Computed values

Calculations on Pd/Cu(111) (single adatom) with r²SCAN+rVV10 yield a distance to the nearest Cu atom (at its lowest site) of 2.43 Å, a height above the clean surface's outermost atom (at its lowest site) of 1.89 Å, a Bader charge (at its lowest site) of -0.20 e, a magnitude of its Hirshfeld spin moment (at its lowest site) of 0.00 μB and an energy in the hcp hollow less that in the fcc hollow of 0.032 eV.